Calculated properties

* B atom in an interstitial site at the Σ5 (210) symmetric tilt grain boundary with tilt axis [001] in fluorite NiSi<sub>2</sub>, area per solute atom of 1.30 nm²: DFT (PBEsol) (remark: not checked against measurements; the fracture surfaces are metastable; the cut leaves faces that lie above the crystal's plain ones) Rice-Wang change in the work of separation per solute atom (negative if embrittling) (solute left where the cleavage finds it) 0.29 eV
* P solute at the Σ9(114)[1-10] STGB in bcc W, area per solute atom of 0.85 nm²: RPBE (remark: only its sign in r2SCAN was checked against measurements) Rice-Wang change in the work of separation per solute atom (negative if embrittling) (solute left where the cleavage finds it) -1.17 eV
* B at the coincidence interface of Ru(0001) with bcc Ta(110), one solute atom per 0.76 nm², matched at 6:5 surface cells, rotated by 19.5°, Ta strained by 0.2% and -1.8%: DFT (r2SCAN) (remark: this method missed its lab check; an idealized interface, with no sites tried inside the Ta; the conductor would break within itself first) Rice-Wang change in the work of separation per solute atom (negative if embrittling) (solute on the Ta fracture surface) -0.04 eV, change in the work of separation per area (solute on the Ta fracture surface) -0.01 J/m²
* Si-site Cl at the symmetric tilt grain boundary with (114) boundary plane and [1-10] tilt axis in C11b MoSi<sub>2</sub>, area per solute atom of 0.81 nm²: RPBE (remark: not checked against measurements; the fracture surfaces are metastable) Rice-Wang change in the work of separation per solute atom (negative if embrittling) (solute at its most stable site on either fracture surface) -4.18 eV
* O at the Ir(111)/β-Si<sub>3</sub>N<sub>4</sub>(0001) coincidence interface, solute coverage 1 atom per 1.60 nm², 25:3 coincidence cell, 30° rotation, Si<sub>3</sub>N<sub>4</sub> strained 3.2% and 3.2%: DFT (r2SCAN) (remark: this method missed its lab check; an idealized interface, with no sites tried inside the Si3N4; includes a transfer of charge that parted faces wouldn't have) Rice-Wang change in the work of separation per solute atom (negative if embrittling) (solute on the Si3N4 fracture surface) 1.15 eV, change in the work of separation per area (solute on the Si3N4 fracture surface) 0.12 J/m²
* solute Si at the coherent Rh(111)/Ru(0001) heterointerface, 0.75 nm² of interface per solute atom, supercell with 1:1 surface cells, rotation angle 0°, in-plane strains in Ru of -0.6% and -0.6%: RPBE (remark: the same calculation in r2SCAN missed its lab check; an idealized interface, with no sites tried inside the Ru; the conductor would break within itself first) Rice-Wang change in the work of separation per solute atom (negative if embrittling) (solute on the Rh fracture surface) -0.54 eV
* N at the coherent interface of Ir(111) with Ru(0001), one solute atom per 0.77 nm², matched at 1:1 surface cells, rotated by 0°, Ru strained by 0.5% and 0.5%: DFT (PBEsol) (remark: the same calculation in r2SCAN missed its lab check; an idealized interface, with no sites tried inside the Ru; the conductor would break within itself first) Rice-Wang change in the work of separation per solute atom (negative if embrittling) (solute on the Ru fracture surface) -3.43 eV
* Al substituting for Ti at the coincidence interface of C54 TiSi2(001) with Ta-terminated WC-type TaN(0001), a single solute atom per 1.38 nm², 7:19 in-plane cell ratio, misoriented by 4.2°, TaN strained -1.2%/-1.8%, shortest axis taken as a and longest as c: DFT (r2SCAN) (remark: this method missed its lab check; an idealized interface, with no sites tried inside the TaN; the host has moments that may be an artifact; the conductor would break within itself first) Rice-Wang change in the work of separation per solute atom (negative if embrittling) (solute on the TaN fracture surface) -0.30 eV, change in the work of separation per area (solute on the TaN fracture surface) -0.03 J/m²
* Ti at the coincidence interface of Mo(110) with Ti-terminated TiN(111), one solute atom per 0.98 nm², matched at 14:13 surface cells, rotated by 0.8°, TiN strained by 0.2% and -2.7%: DFT (r2SCAN) (remark: this method missed its lab check; an idealized interface, with no sites tried inside the TiN) Rice-Wang change in the work of separation per solute atom (negative if embrittling) (solute on the TiN fracture surface) 1.23 eV, change in the work of separation per area (solute on the TiN fracture surface) 0.20 J/m²
* Ru impurity in the bcc-Mo Σ3(110) twist GB, area per solute atom of 0.84 nm²: DFT (r2SCAN) (remark: only its sign was checked against measurements) Rice-Wang change in the work of separation per solute atom (negative if embrittling) (solute at its most stable site on either fracture surface) -0.19 eV, change in the work of separation per area (solute at its most stable site on either fracture surface) -0.04 J/m²
* Al segregated at the Σ3 (112)[1-10] symmetric tilt grain boundary in fcc Cu, area per solute atom of 0.63 nm²: RPBE (remark: only its sign in r2SCAN was checked against measurements) Rice-Wang change in the work of separation per solute atom (negative if embrittling) (solute at its most stable site on either fracture surface) 0.02 eV
* Cl at the (11-21)[1-100] symmetric tilt grain boundary of hcp Ru, area per solute atom of 0.84 nm²: DFT (r2SCAN) (remark: only its sign was checked against measurements; the host has moments that may be an artifact) Rice-Wang change in the work of separation per solute atom (negative if embrittling) (solute at its most stable site on either fracture surface) -5.55 eV, change in the work of separation per area (solute at its most stable site on either fracture surface) -1.06 J/m²
* Si-site Cl at the symmetric tilt grain boundary with (114) boundary plane and [1-10] tilt axis in C11b WSi<sub>2</sub>, area per solute atom of 0.82 nm²: RPBE (remark: not checked against measurements) Rice-Wang change in the work of separation per solute atom (negative if embrittling) (solute at its most stable site on either fracture surface) -3.84 eV
* Cl segregant at the Ta-terminated Ir(111)/WC-type TaN(0001) coincidence interface, solute coverage 1 atom per 1.02 nm², 16:13 coincidence cell, 13.9° rotation, TaN strained 2.7% and 2.7%: RPBE (remark: the same calculation in r2SCAN missed its lab check; an idealized interface, with no sites tried inside the TaN; the conductor would break within itself first) Rice-Wang change in the work of separation per solute atom (negative if embrittling) (solute on the Ir fracture surface) -4.76 eV
* H (interstitial) at the CSL interface between MoSi<sub>2</sub>(110) (tetragonal) and TaN(0001) (WC prototype, N-terminated), solute coverage 1 atom per 0.71 nm², 4:9 coincidence cell, 0.1° rotation, TaN strained 2.8% and 2.5%: RPBE (remark: the same calculation in r2SCAN missed its lab check; an idealized interface, with no sites tried inside the TaN; the fracture surfaces are metastable) Rice-Wang change in the work of separation per solute atom (negative if embrittling) (solute on the TaN fracture surface) -0.57 eV
* S segregated at the Σ3 (111)[1-10] symmetric tilt grain boundary in fcc Rh, area per solute atom of 0.75 nm²: DFT (r2SCAN) (remark: only its sign was checked against measurements; the host has moments that may be an artifact) Rice-Wang change in the work of separation per solute atom (negative if embrittling) (solute left where the cleavage finds it) -2.12 eV, change in the work of separation per area (solute left where the cleavage finds it) -0.45 J/m²
* Ru at the coincidence interface of Cu(111) with Ru(0001), 0.72 nm² of interface per solute atom, supercell with 13:12 surface cells, rotation angle 16.1°, in-plane strains in Ru of -2.7% and -2.7%: DFT (PBEsol) (remark: the same calculation in r2SCAN missed its lab check; an idealized interface, with no sites tried inside the Ru; the conductor would break within itself first) Rice-Wang change in the work of separation per solute atom (negative if embrittling) (solute on the Ru fracture surface) 1.13 eV
* Ni at the coincidence interface between Cu(111) and bcc Ta(110), 0.78 nm² of interface per solute atom, supercell with 14:10 surface cells, rotation angle 10.2°, in-plane strains in Ta of 3.1% and -2.7%: DFT (PBEsol) (remark: the same calculation in r2SCAN missed its lab check; an idealized interface, with no sites tried inside the Ta; the conductor would break within itself first) Rice-Wang change in the work of separation per solute atom (negative if embrittling) (solute on the Cu fracture surface) 0.31 eV
* Ru on the Al sublattice at the Σ5 (210)[001] symmetric tilt GB of Cu3Au-type Al<sub>3</sub>Sc, area per solute atom of 1.12 nm²: DFT (r2SCAN) (remark: not checked against measurements) Rice-Wang change in the work of separation per solute atom (negative if embrittling) (solute left where the cleavage finds it) 2.08 eV, change in the work of separation per area (solute left where the cleavage finds it) 0.30 J/m², free-surface segregation energy from a substitutional site in bulk Al3Sc (negative if bound) (solute left where the cleavage finds it) 1.11 eV
* NiSi (MnP-type), (101) twin boundary, P on Si site, area per solute atom of 1.01 nm²: DFT (PBEsol) (remark: not checked against measurements; the fracture surfaces are metastable) Rice-Wang change in the work of separation per solute atom (negative if embrittling) (solute at its most stable site on either fracture surface) -0.76 eV
* Co substituting for Al at the Σ3 (112)[1-10] symmetric tilt grain boundary in RuAl with the CsCl structure, area per solute atom of 0.87 nm²: DFT (PBEsol) (remark: not checked against measurements) Rice-Wang change in the work of separation per solute atom (negative if embrittling) (solute at its most stable site on either fracture surface) 0.38 eV
* interfacial boron interstitial in coincidence-matched Al<sub>3</sub>Sc(111)/Ru(0001), 0.87 nm² of interface per solute atom, supercell with 3:13 surface cells, rotation angle 16.1°, in-plane strains in Ru of 2.7% and 2.7%: DFT (r2SCAN) (remark: this method missed its lab check; an idealized interface, with no sites tried inside the Ru; the conductor would break within itself first) Rice-Wang change in the work of separation per solute atom (negative if embrittling) (solute on the Ru fracture surface) -0.59 eV, change in the work of separation per area (solute on the Ru fracture surface) -0.11 J/m²
* interstitial C at the Si-terminated CoSi<sub>2</sub>(111)/Ru(0001) coincidence interface, 0.86 nm² of interface per solute atom, supercell with 7:13 surface cells, rotation angle 5.2°, in-plane strains in Ru of 2% and 2%: DFT (PBEsol) (remark: the same calculation in r2SCAN missed its lab check; an idealized interface, with no sites tried inside the Ru; the conductor would break within itself first) Rice-Wang change in the work of separation per solute atom (negative if embrittling) (solute on the CoSi2 fracture surface) 1.48 eV
* C segregated at the Σ3 (111)[1-10] symmetric tilt grain boundary in fcc Ir, area per solute atom of 0.77 nm²: RPBE (remark: only its sign in r2SCAN was checked against measurements) Rice-Wang change in the work of separation per solute atom (negative if embrittling) (solute at its most stable site on either fracture surface) -2.15 eV